Within PBE0-D3(BJ), the gas-phase reaction Al(iPr-amd)(C2H5)2 → AlH(iPr-amd)(C2H5) + C2H4 (iPr-amd: N,N'-diisopropylacetamidinate) (remark: the same calculation in ωB97M-V missed its lab check on main-group barriers) is found to have an activation enthalpy ΔH‡ at 298 K, one step of 206.5 kJ/mol and an activation entropy at 298 K and 1 bar (one step) of -19 J/(mol K).
Within CCSD(T)//ωB97X-D3(BJ), the gas-phase abstraction reaction of MoCl4 with SiH3 to give MoCl3 and SiH3Cl (remark: the same calculation in ωB97M-V missed its lab check on activation energies; its basis overbinds saddles with such heavy atoms, so the barrier is probably too low) is found to have a Δ‡H at 298 K (quartet path, vs. separated reactants) of -42.2 kJ/mol.
Within PBE0-D3(BJ)//ωB97X-D3(BJ), the gas-phase reaction Ru(C2H5)Cp(CO) + C6H5OH → RuH(OC6H5)(C2H5)Cp(CO) (second reactant: a molecular model of a phenolic hydroxyl; surface modeled: an oxidised carbon mask, or a resist) (remark: not checked against measurements) is found to have an activation enthalpy at 298 K relative to the separated reactants on the singlet surface of 81.7 kJ/mol.
the gas-phase reaction Rh(hfac)(C2H4)2 + H2 → RhH(C2H4)2 + Hhfac (hfac: hexafluoroacetylacetonato) was studied in r2SCAN-D4//PBE0-D3(BJ) (remark: not checked against measurements; the saddle lies below the separated products; oxidative addition wasn't searched), where its enthalpy of activation at 298 K (one step, relative to separated reactants) equals 102.5 kJ/mol.
the gas-phase reaction VO(OiPr)3 + NH3 → VO(NH2)(OiPr)2 + iPrOH was studied in PBE0-D3(BJ) (remark: not checked against measurements; the barrier from the reactants' complex may be much higher), where its enthalpy of activation at 298 K (one step, relative to separated reactants) equals 75.1 kJ/mol and its ΔS‡ (298 K, 1 bar), one step, relative to separated reactants equals -144 J/(mol K).
Within r2SCAN-D4//ωB97X-D3(BJ), the gas-phase abstraction Pt(MeCp)(CH3)3 + NH2 → Pt(MeCp)(CH2)(CH3)2 + NH3 (remark: the same calculation in ωB97M-V missed its lab check on activation energies) is found to have an enthalpy of activation at 298 K (doublet pathway, from separated reactants) of -3.4 kJ/mol.
Within PBE0-D3(BJ)//ωB97X-D3(BJ) (ωB97X-V for some structures), the gas-phase reaction Ru(cymene) + Si(OH)4 → RuH(OSi(OH)3)(cymene) (second reactant: a molecular model of a silanol, in a model with no Si-H; surface modeled: silica; cymene: p-cymene) (remark: not checked against measurements; another of the model's groups binds in the highest saddle, which may lie too low) is found to have a ΔH‡(298 K) relative to separated reactants on the triplet surface of 10.6 kJ/mol.
the gas-phase reaction Rh(MeCp)(cod) + H2 → RhH(cod) + MeCpH (cod: 1,5-cyclooctadiene) was studied in r2SCAN-D4//PBE0-D3(BJ) (remark: not checked against measurements; the saddle lies below the separated products; oxidative addition wasn't searched), where its enthalpy of activation at 298 K (one step, relative to separated reactants) equals 132.8 kJ/mol.
the gas-phase reaction SiH2Br2 → SiHBr + HBr was studied in rev-vdW-DF2//ωB97M-V (remark: the same calculation in ωB97M-V missed its lab check on main-group barriers; the saddle lies below the separated products), where its activation enthalpy ΔH‡ at 298 K, one step equals 224.5 kJ/mol.
Within CCSD(T)//PBE0-D3(BJ), the gas-phase reaction SiMe3(OtBu) → SiMe3(OH) + Me2C=CH2 (remark: not checked against measurements) is found to have a ΔH‡_298K for a single step of 246.1 kJ/mol.
the gas-phase ligand-exchange reaction Ir(CH2CHCH2)(CO)3 + Al(CH3)3 → Ir(CH3)(CO)3 + Al(CH2CHCH2)(CH3)2 was studied in PBE0-D3(BJ)//ωB97X-D3(BJ) (remark: not checked against measurements; part of the path wasn't followed, so the barrier may be higher; a lower saddle may exist), where its activation enthalpy at 298 K relative to the separated reactants on the singlet surface equals 48.7 kJ/mol.
Within CCSD(T)//ωB97X-D3(BJ), the protolysis reaction TaF5(g) + (CH3)2NNH2(g) → Ta(CH3N(CH3)NH)F4(g) + HF(g) (remark: the same calculation in ωB97M-V missed its lab check on activation energies; the saddle lies below the separated products; its basis overbinds saddles with such heavy atoms, so the barrier is probably too low) is found to have an activation enthalpy at 298 K relative to the separated reactants on the singlet surface of -8.3 kJ/mol.
Within ωB97M-V//PBE0-D3(BJ), the gas-phase reaction GaH2(SMe) → GaH + MeSH (remark: not checked against measurements) is found to have a ΔH‡_298K for a single step of 227.3 kJ/mol, a single-step Gibbs free energy barrier at 298 K and 1 bar of 227 kJ/mol, a single-step Gibbs free energy barrier at 500 K and 1 bar of 227 kJ/mol and a single-step Gibbs free energy barrier at 700 K and 1 bar of 227 kJ/mol.
the oxidative addition reaction RhCl(CO)2 + N2H4 → Rh(NH2)2Cl(CO)2 in the gas phase was studied in r2SCAN-D4//ωB97X-D3(BJ) (remark: the same calculation in ωB97M-V missed its lab check on activation energies; spin-contaminated), where its activation enthalpy at 298 K relative to the separated reactants on the singlet surface equals 11.7 kJ/mol.
Within ωB97M-V//ωB97X-D3(BJ), the gas-phase protolysis Ru(EtCp)(dmpd) + N2H4 → Ru(NH2NH)(dmpd) + EtCpH (EtCpH: 1-ethylcyclopentadiene, dmpd: 2,4-dimethylpentadienyl) (remark: this method missed its lab check on activation energies; the saddle lies below the separated products; part of the path wasn't followed, so the barrier may be higher) is found to have an activation enthalpy at 298 K relative to the separated reactants on the singlet surface of 159.0 kJ/mol.
Within PBE0-D3(BJ), the gas-phase reaction Ca(dmap)2 + H2O → Ca(OH)(dmap) + Hdmap (dmap: 1-dimethylamino-2-propoxo) (remark: not checked against measurements; the saddle lies below the separated products; the reactants first form a complex; the barrier from the reactants' complex may be much higher) is found to have an enthalpy of activation at 298 K (one step, relative to separated reactants) of -97.0 kJ/mol and a ΔS‡ (298 K, 1 bar), one step, relative to separated reactants of -165 J/(mol K).
Within ωB97M-V//ωB97X-D3(BJ), gas-phase silyl group transfer between MoF6 and Si2H6 producing Mo(SiH3)F5 and SiH3F (remark: not checked against measurements) is found to have an activation enthalpy at 298 K relative to the separated reactants on the singlet surface of 162.0 kJ/mol.
the gas-phase ligand exchange Si(CH3)3(N(CH3)2) + SiH2Cl2 → SiCl(CH3)3 + SiH2ClN(CH3)2 was studied in r2SCAN-D4//ωB97X-D3(BJ) (remark: not checked against measurements), where its activation enthalpy at 298 K relative to the separated reactants on the singlet surface equals 78.0 kJ/mol.
Within r2SCAN-D4//PBE0-D3(BJ), the gas-phase reaction Te(OMe)2 + H2O → Te(OH)(OMe) + MeOH (remark: not checked against measurements; the barrier from the reactants' complex may be much higher) is found to have an enthalpy of activation at 298 K (one step, relative to separated reactants) of 33.7 kJ/mol.
the gas-phase reaction WBr4 + H2 → WHBr3 + HBr was studied in r2SCAN-D4//ωB97M-V (remark: not checked against measurements; the saddle lies below the separated products; oxidative addition wasn't searched), where its enthalpy of activation at 298 K (one step, relative to separated reactants) equals 106.5 kJ/mol.
Within ωB97M(2)//PBE0-D3(BJ), the gas-phase reaction Ge(OtBu)4 → Ge(OH)(OtBu)3 + Me2C=CH2 (remark: not checked against measurements) is found to have a ΔH‡_298K for a single step of 230.6 kJ/mol.
Within r2SCAN-D4//PBE0-D3(BJ), the gas-phase reaction BMe3 + HF → BMe2F + CH4 (remark: not checked against measurements; the barrier from the reactants' complex may be much higher) is found to have an enthalpy of activation at 298 K (one step, relative to separated reactants) of 55.1 kJ/mol.
Within r2SCAN-D4//PBE0-D3(BJ), the gas-phase reaction Zr(MeCp)2Me(OMe) + HF → Zr(MeCp)2MeF + MeOH (remark: not checked against measurements; the reactants first form a complex; the barrier from the reactants' complex may be much higher) is found to have an enthalpy of activation at 298 K (one step, relative to separated reactants) of -38.1 kJ/mol.
gas-phase silyl group transfer between HfF4 and Si2H6 producing Hf(SiH3)F3 and SiH3F was studied in r2SCAN-D4//ωB97X-D3(BJ) (remark: not checked against measurements), where its activation enthalpy at 298 K relative to the separated reactants on the singlet surface equals 128.0 kJ/mol.